Calculations on quadruple perovskite Cr4Cu3YO12 with r²SCAN+U yield a crystal density of 5.90 g/cm^3 and a signed distance to the hull of all other phases (positive above) of -18 meV per atom.
Calculations on HfSr4O6 [No. 167] with Boltzmann equation in r²SCAN yield a coherence fraction κC/(κP + κC) at 300 K from r2SCAN BTE calculations of 15.04 %, a κph anisotropy ratio (max/min, 300 K, r2SCAN-BTE) of 1.49, a r2SCAN phonon thermal conductivity κph in the direction of poorest heat conduction at 300 K of 2.53 W m-1 K-1, an average phonon linewidth-to-frequency ratio at 300 K from the Boltzmann transport equation with r2SCAN of 2.80 % and an isotropic average of the lattice thermal conductivity tensor at 300 K (Boltzmann transport, r2SCAN meta-GGA) of 2.94 W m-1 K-1.
With r²SCANh, we obtain for ZnInGaSe4 [I-4] a static dielectric constant κ of 9.6.
Calculations on Ga2ZnTa [No. 123] with r2SCAN yield an E_f of -0.09 eV/atom.
Calculations on stannite-type HgCu2SiTe4 with r2SCAN yield a crystal density of 6.43 g/cm^3, a signed distance to the hull of all other phases (positive above) of 0 meV per atom and an E_coh per atom of 2.90 eV/atom. In the lab, it shows a density of 6.5416 g/cm³ (tetragonal, calculated from X-ray cell).
With HSE06, we obtain for PtRb2C2 [No. 164] an E_f of -0.10 eV/atom.
Calculations on the (0001) surface of PbTiO3 [R-3] with r²SCAN+rVV10 yield a γ_surf of 0.15 J/m2.
Calculations on Lu3CO2 [C2/c] with r2SCAN yield an electrical resistivity of a square nanowire 8 nm wide at 300 K (r2SCAN) of 35.3 micro-ohm cm.
With r²SCAN's bands fitted to HSE06's (with spin-orbit coupling), we obtain for Ta2S9 [P-1] a SOC-included HSE06 gap of the input bands of 1.74 eV.
Calculations on a (112) slab of Rh3Ni8 [No. 12] with r2SCAN yield a γ_surf of 2.23 J/m2.
Calculations on V3PN [Cmcm] with r2SCAN yield a ρ(300 K) for 8 nm × 8 nm wire (r2SCAN, SOC-corrected where applicable) of 61.6 micro-ohm cm, a Drude scattering time τ at 300 K of 5.6 fs, a ρph(77 K) from Ziman's formula (r2SCAN, with any SOC correction) of 7.71 micro-ohm cm, an intraband plasma energy at the r2SCAN level of 3.64 eV, a r2SCAN phonon-limited temperature coefficient of resistivity α at 300 K with any correction for spin-orbit coupling of 0.394 % per K and a resistivity anisotropy ρ_max/ρ_min (r2SCAN, with any spin-orbit correction) of 1.82.
With r²SCAN+rVV10, we obtain for Ca4Te3S [No. 160] an average volume per atom of 40.0 Å³ per atom.